AcHFI (R3m) by r²SCAN+D3(BJ) => hole mass (harmonic mean over directions) 0.925 m_e
AgAl₂S₃Br (Cm) by HSE (remark: doubtful) => hole mass (harmonic mean over directions) 1.436 m_e
ordered InSe₀.₅S₀.₅ (Pmn2₁), 2/2 SL by HSE => hole mass (harmonic mean over directions) 0.576 m_e, median energy of the optical transitions 4.636 eV
Ca₂ZrSiO₆ (P4/mmm), 1/1 SL by r²SCAN (remark: doubtful) => hole mass (harmonic mean over directions) 1.291 m_e
LiLa₂AuO₂TeS (Pmm2), 1/1 SL by WC => hole mass (harmonic mean over directions) 0.395 m_e
CsRbCu₂SSe (Cm), 2/2 SL by HSE => hole mass (harmonic mean over directions) 0.684 m_e
Cs3Rb3TeSe5 (P31m), 1 + 1 superlattice by GGA-PBEsol (remark: doubtful) => hole mass (harmonic mean over directions) 1.689 m_e
Cs2BaSrSb2 (Pccm), 1 + 1 superlattice by r²SCAN => hole mass (harmonic mean over directions) 1.147 m_e
Na₄SiGeO₆ (Cm), 2/2 SL by HSE (remark: doubtful) => hole mass (harmonic mean over directions) 5.047 m_e
ZnCd5Se2Te4 (P3m1) by SCAN+rVV10 => hole mass (harmonic mean over directions) 0.230 m_e
CsKNbVN₄ (F4̄3m), 1/1 SL by SCAN (remark: doubtful) => hole mass (harmonic mean over directions) 0.406 m_e
NaTaO₃ (R3c) by vdW-DF3-opt2 (remark: doubtful) => hole mass (harmonic mean over directions) 5.182 m_e
Mg₂SnSiN₄ (Pm), 2/2 SL by GGA-PBEsol (remark: doubtful) => hole mass (harmonic mean over directions) 0.945 m_e
Mg₃Cd₃SeSTe₄ (Cm), 1/1 SL by HLE16 => hole mass (harmonic mean over directions) 0.551 m_e
Mg₂Sn₂SbPAs₂ (P1), 1/1 SL by HSE => hole mass (harmonic mean over directions) 0.202 m_e
CdZn₅Se₃S₃ (R3), 2/2 SL by GGA-PBEsol => hole mass (harmonic mean over directions) 0.322 m_e
alpha-AgGaO2 (R-3m) by GGA-PBEsol (remark: doubtful) => hole mass (harmonic mean over directions) 0.648 m_e
CsScCdS₃ (Cmcm) by AM05 (remark: doubtful) => hole mass (harmonic mean over directions) 0.608 m_e
GdVO4 (I41/amd) by HISS (remark: doubtful) => hole mass (harmonic mean over directions) 5.095 m_e
ordered InBr₀.₅Cl₀.₅ (P4/mmm), 1/1 SL by DFT-LDA => hole mass (harmonic mean over directions) 0.163 m_e
Ba₂HFI₂ (P4̄m2), 1/1 SL by WC (remark: doubtful) => hole mass (harmonic mean over directions) 1.862 m_e
ferroelectric LiTaO₃ by GGA-PBEsol (remark: doubtful) => hole mass (harmonic mean over directions) 1.801 m_e
Zn₂In₂As₂SeS (Pm), 1/1 SL by EV93 => hole mass (harmonic mean over directions) 0.173 m_e
K2Na2PoTe (P4mm), 1 + 1 superlattice by r²SCAN (remark: doubtful) => hole mass (harmonic mean over directions) 0.706 m_e
InVO₄ (Cmcm) by MVS (remark: doubtful) => hole mass (harmonic mean over directions) 1.444 m_e
B2AsP (P-4m2), 1 + 1 superlattice by MGGAC => hole mass (harmonic mean over directions) 0.266 m_e, median energy of the optical transitions 6.727 eV
Ba₂Ca₂SeSTe₂ (Pm), 1/1 SL by r²SCAN => hole mass (harmonic mean over directions) 0.483 m_e
RbKH₂S₂O₆ (P1), 1/1 SL by DFT-LDA (remark: doubtful) => hole mass (harmonic mean over directions) 5.518 m_e
CuCNSe (P63mc) by r²SCAN => hole mass (harmonic mean over directions) 0.581 m_e
RhSbS (P2₁3) by vdW-DF2 => hole mass (harmonic mean over directions) 0.425 m_e
Ba₂CPNIBr (Pm), 2/2 SL by r²SCAN (remark: doubtful) => hole mass (harmonic mean over directions) 2.042 m_e
SnPbSb₂O₄Cl₂ (Amm2) by r²SCAN => hole mass (harmonic mean over directions) 1.201 m_e